RhPdIn2 (space group P4/mmm), substitutional Cd on the In site, 1 in every 16 substituted by LAK → D(E) averaged from about 0.4 eV below to about 0.4 eV above E_F 0.376 states/eV per atom
La2O (space group P4/mmm), neutral interstitial H atom, supercell size: 24 atoms by PBEsol → D(E) averaged from about 0.4 eV below to about 0.4 eV above E_F 0.847 states/eV per atom
TiRh3 (space group Pm-3m), Y substituting for Rh, 1 in 24 by LDA → D(E) averaged from about 0.4 eV below to about 0.4 eV above E_F 0.871 states/eV per atom
TiNb2Mo6 (space group P-31m) by TM → D(E) averaged from about 0.4 eV below to about 0.4 eV above E_F 0.719 states/eV per atom
Ti3CoNi2 (space group Immm) by r2SCAN → D(E) averaged from about 0.4 eV below to about 0.4 eV above E_F 0.799 states/eV per atom, formation energy referenced to the Immm phases of TiCo and TiNi 3.370 meV atom⁻¹
Au3Ag (space group Cmmm) by WC (remark: doubtful) → D(E) averaged from about 0.4 eV below to about 0.4 eV above E_F 0.265 states/eV per atom
MgZrSb2 (space group P-3m1), substitutional Cu on the Mg site, 1 in every 9 substituted by PBEsol → D(E) averaged from about 0.4 eV below to about 0.4 eV above E_F 0.362 states/eV per atom
BaGa4Al3 (space group P4/mmm), substitutional Zn on the Al site (8-fold site), x_Zn = 16.7% by MS-PBEl (remark: doubtful: the k-mesh, or the interpolation on it, may be too coarse) → D(E) averaged from about 0.4 eV below to about 0.4 eV above E_F 0.250 states/eV per atom
CaMgScIn (space group F-43m) by r2SCAN+rVV10 → D(E) averaged from about 0.4 eV below to about 0.4 eV above E_F 0.606 states/eV per atom
BaAgSi (space group P213), substitutional La on the Ba site, 1 in every 8 substituted by MS2 → D(E) averaged from about 0.4 eV below to about 0.4 eV above E_F 0.470 states/eV per atom
Mg5Pd2Cu (space group Pbam), substitutional Ca on the Mg site (13-fold site), 1 in every 20 substituted by SG4 → D(E) averaged from about 0.4 eV below to about 0.4 eV above E_F 0.351 states/eV per atom
Co2NiIr2Al5 (space group Cm) by r2SCAN → D(E) averaged from about 0.4 eV below to about 0.4 eV above E_F 0.280 states/eV per atom, spin polarization P close to the Fermi level 38.08 %, maximum atom-resolved spin moment 1.007 μB, formation energy referenced to the C2/m phases of Co2Ni3Al5 and Co2Ir3Al5 -13.03 meV atom⁻¹
Ti9In2Pd16 (space group Cm), pair in the close arrangement by HSE06 → D(E) averaged from about 0.4 eV below to about 0.4 eV above E_F 0.321 states/eV per atom
ZrPd9Sb2 (space group P4/mmm), neutral O interstitial, 24-atom cell by HSE06 → D(E) averaged from about 0.4 eV below to about 0.4 eV above E_F 0.326 states/eV per atom
NbMo3Se8 (space group P-6m2), substitutional S on the Se site (site 2 of 4), 1 in every 24 substituted by r2SCAN+D3(BJ) → D(E) averaged from about 0.4 eV below to about 0.4 eV above E_F 0.217 states/eV per atom
Ag4Zn2Ga5 (space group C2/m) by PBEsol → D(E) averaged from about 0.4 eV below to about 0.4 eV above E_F 0.308 states/eV per atom